Calculated properties

| compound | system | functional | remark | O 1s binding energy shift in the initial-state approximation, relative to the O mean in the pristine film [eV] | initial-state oxygen 1s core-electron binding energy minus that of the same atom without the defect [eV] |
|---|---|---|---|---|---|
| a-InGaZnO4 (cooling rate 3 K/ps) | O atom (bonded to 1 In and 2 Ga; 2.83 Å from the defect) at interstitial H (charge -1; as H on metal; nearest metals Zn at 1.5 Å, Ga at 2.5 Å, Ga at 2.7 Å, In at 2.9 Å and Ga at 3.0 Å) | DFT (r2SCAN) | not checked against measurements; a learned potential made the glass; usually not the lowest form at this charge; includes a lasting rearrangement of the glass; without the cell's charged background, about 0.2 eV higher per unit of positive charge; with the core hole its sign may differ | 0.24 | 0.11 |